Computed values

Calculations on tetragonal Ag1 Ga1 Se4 Zn2 in I-42m with r2SCAN+rVV10 yield a lattice thermal conductivity along a at 300 K by the Boltzmann equation in r2SCAN of 3.14 W/(m K), a lattice thermal conductivity along b at 300 K by the Boltzmann equation in r2SCAN of 3.14 W/(m K), a lattice thermal conductivity along c at 300 K by the Boltzmann equation in r2SCAN of 2.86 W/(m K), a free path beyond which half of the heat is carried at 300 K by the Boltzmann equation in r2SCAN of 58.9 nm, a mean lattice thermal conductivity with one isotope of each element at 300 K by the Boltzmann equation in r2SCAN of 3.08 W/(m K) and a share of the heat-carrying phonons' scattering that is by four-phonon collisions at 300 K by the Boltzmann equation in r2SCAN of 21.1 %.
Calculations on Sc2SiSe in Cmcm with r2SCAN+rVV10 (remark: without scattering by electrons; metallic, and in good metals electrons carry most of the heat; the lattice part leaves out scattering by electrons, so may be too high) yield a lattice thermal conductivity along a at 300 K by the Boltzmann equation in r2SCAN of 19.85 W/(m K), a lattice thermal conductivity along b at 300 K by the Boltzmann equation in r2SCAN of 6.51 W/(m K), a lattice thermal conductivity along c at 300 K by the Boltzmann equation in r2SCAN of 20.87 W/(m K), a mean lattice thermal conductivity with one isotope of each element at 300 K by the Boltzmann equation in r2SCAN of 16.51 W/(m K) and a lattice thermal conductivity in its best direction at 300 K by the Boltzmann equation in r2SCAN of 20.87 W/(m K).
Calculations on orthorhombic Al4 Ga1 Sb5 in Imm2 with r2SCAN meta-GGA yield a lattice thermal conductivity along a at 300 K by the Boltzmann equation in r2SCAN of 42.77 W/(m K), a lattice thermal conductivity along b at 300 K by the Boltzmann equation in r2SCAN of 32.91 W/(m K), a lattice thermal conductivity along c at 300 K by the Boltzmann equation in r2SCAN of 37.79 W/(m K), a free path beyond which half of the heat is carried at 300 K by the Boltzmann equation in r2SCAN of 671.6 nm, a mean lattice thermal conductivity with one isotope of each element at 300 K by the Boltzmann equation in r2SCAN of 38.67 W/(m K) and a share of the heat-carrying phonons' scattering that is by four-phonon collisions at 300 K by the Boltzmann equation in r2SCAN of 15.6 %.
Calculations on tetragonal Al2 Ge1 N4 Zn1 in I-42m with r2SCAN meta-GGA yield a lattice thermal conductivity along a at 300 K by the Boltzmann equation in r2SCAN of 81.85 W/(m K), a lattice thermal conductivity along b at 300 K by the Boltzmann equation in r2SCAN of 81.85 W/(m K), a lattice thermal conductivity along c at 300 K by the Boltzmann equation in r2SCAN of 73.64 W/(m K), a free path beyond which half of the heat is carried at 300 K by the Boltzmann equation in r2SCAN of 333.7 nm, a mean lattice thermal conductivity with one isotope of each element at 300 K by the Boltzmann equation in r2SCAN of 86.67 W/(m K) and a share of the heat-carrying phonons' scattering that is by four-phonon collisions at 300 K by the Boltzmann equation in r2SCAN of 3.0 %.
Calculations on stillwellite-type strontium borophosphate with r2SCAN meta-GGA yield a lattice thermal conductivity along a at 300 K by the Boltzmann equation in r2SCAN of 0.98 W/(m K), a lattice thermal conductivity along b at 300 K by the Boltzmann equation in r2SCAN of 0.98 W/(m K), a lattice thermal conductivity along c at 300 K by the Boltzmann equation in r2SCAN of 3.31 W/(m K), a free path beyond which half of the heat is carried at 300 K by the Boltzmann equation in r2SCAN of 2.5 nm, a mean lattice thermal conductivity with one isotope of each element at 300 K by the Boltzmann equation in r2SCAN of 1.79 W/(m K) and a share of the heat-carrying phonons' scattering that is by four-phonon collisions at 300 K by the Boltzmann equation in r2SCAN of 20.1 %.
Calculations on rhombohedral Mg4 S5 Zn1 in R3m with r2SCAN+rVV10 yield a lattice thermal conductivity along a at 300 K by the Boltzmann equation in r2SCAN of 20.30 W/(m K), a lattice thermal conductivity along b at 300 K by the Boltzmann equation in r2SCAN of 20.30 W/(m K), a lattice thermal conductivity along c at 300 K by the Boltzmann equation in r2SCAN of 10.64 W/(m K), a free path beyond which half of the heat is carried at 300 K by the Boltzmann equation in r2SCAN of 55.8 nm, a mean lattice thermal conductivity with one isotope of each element at 300 K by the Boltzmann equation in r2SCAN of 17.85 W/(m K) and a share of the heat-carrying phonons' scattering that is by four-phonon collisions at 300 K by the Boltzmann equation in r2SCAN of 10.5 %.
With r2SCAN meta-GGA, we obtain for alpha-magnesium pyrovanadate in P2₁/c a lattice thermal conductivity along a at 300 K by the Boltzmann equation in r2SCAN of 6.63 W/(m K), a lattice thermal conductivity along b at 300 K by the Boltzmann equation in r2SCAN of 7.38 W/(m K), a lattice thermal conductivity along c at 300 K by the Boltzmann equation in r2SCAN of 6.58 W/(m K), a free path beyond which half of the heat is carried at 300 K by the Boltzmann equation in r2SCAN of 52.7 nm, a mean lattice thermal conductivity with one isotope of each element at 300 K by the Boltzmann equation in r2SCAN of 6.96 W/(m K) and a share of the heat-carrying phonons' scattering that is by four-phonon collisions at 300 K by the Boltzmann equation in r2SCAN of 3.8 %.
Calculations on Cd3ZnS4 in Pmn21 with r2SCAN+rVV10 yield a lattice thermal conductivity along a at 300 K by the Boltzmann equation in r2SCAN of 6.91 W/(m K), a lattice thermal conductivity along b at 300 K by the Boltzmann equation in r2SCAN of 6.66 W/(m K), a lattice thermal conductivity along c at 300 K by the Boltzmann equation in r2SCAN of 7.74 W/(m K), a free path beyond which half of the heat is carried at 300 K by the Boltzmann equation in r2SCAN of 121.0 nm, a mean lattice thermal conductivity with one isotope of each element at 300 K by the Boltzmann equation in r2SCAN of 7.35 W/(m K) and a share of the heat-carrying phonons' scattering that is by four-phonon collisions in r2SCAN with dispersion forces at 300 K of 26.7 %.
Calculations on 2H-aluminum nitride with r2SCAN meta-GGA yield a lattice thermal conductivity along a at 300 K by the Boltzmann equation in r2SCAN of 341.64 W/(m K), a lattice thermal conductivity along b at 300 K by the Boltzmann equation in r2SCAN of 341.64 W/(m K), a lattice thermal conductivity along c at 300 K by the Boltzmann equation in r2SCAN of 308.54 W/(m K), a free path beyond which half of the heat is carried at 300 K by the Boltzmann equation in r2SCAN of 261.9 nm, a mean lattice thermal conductivity with one isotope of each element at 300 K by the Boltzmann equation in r2SCAN of 330.93 W/(m K) and a share of the heat-carrying phonons' scattering that is by four-phonon collisions at 300 K by the Boltzmann equation in r2SCAN of 2.0 %. Measurements on it find a thermal conductivity of 170 W/(m K) (packaging material) and a thermal conductivity of 285 W/(m K) (300 K).
With r2SCAN meta-GGA, we obtain for hexagonal Ba1 Hf1 O9 Si3 in P-6c2 a lattice thermal conductivity along a at 300 K by the Boltzmann equation in r2SCAN of 2.36 W/(m K), a lattice thermal conductivity along b at 300 K by the Boltzmann equation in r2SCAN of 2.36 W/(m K), a lattice thermal conductivity along c at 300 K by the Boltzmann equation in r2SCAN of 3.71 W/(m K), a free path beyond which half of the heat is carried at 300 K by the Boltzmann equation in r2SCAN of 41.6 nm, a mean lattice thermal conductivity with one isotope of each element at 300 K by the Boltzmann equation in r2SCAN of 2.85 W/(m K) and a share of the heat-carrying phonons' scattering that is by four-phonon collisions at 300 K by the Boltzmann equation in r2SCAN of 6.3 %.
With r2SCAN+rVV10, we obtain for rhombohedral Al1 Cd1 Sb1 Te1 in R3m a lattice thermal conductivity along a at 300 K by the Boltzmann equation in r2SCAN of 9.11 W/(m K), a lattice thermal conductivity along b at 300 K by the Boltzmann equation in r2SCAN of 9.11 W/(m K), a lattice thermal conductivity along c at 300 K by the Boltzmann equation in r2SCAN of 6.56 W/(m K), a free path beyond which half of the heat is carried at 300 K by the Boltzmann equation in r2SCAN of 54.1 nm, a mean lattice thermal conductivity with one isotope of each element at 300 K by the Boltzmann equation in r2SCAN of 8.42 W/(m K) and a share of the heat-carrying phonons' scattering that is by four-phonon collisions at 300 K by the Boltzmann equation in r2SCAN of 21.3 %.
Calculations on hexagonal Ca3 Ga1 N3 in P6₃/m with r2SCAN meta-GGA yield a lattice thermal conductivity along a at 300 K by the Boltzmann equation in r2SCAN of 6.92 W/(m K), a lattice thermal conductivity along b at 300 K by the Boltzmann equation in r2SCAN of 6.92 W/(m K), a lattice thermal conductivity along c at 300 K by the Boltzmann equation in r2SCAN of 8.84 W/(m K), a free path beyond which half of the heat is carried at 300 K by the Boltzmann equation in r2SCAN of 50.7 nm, a mean lattice thermal conductivity with one isotope of each element at 300 K by the Boltzmann equation in r2SCAN of 7.65 W/(m K) and a share of the heat-carrying phonons' scattering that is by four-phonon collisions at 300 K by the Boltzmann equation in r2SCAN of 3.4 %.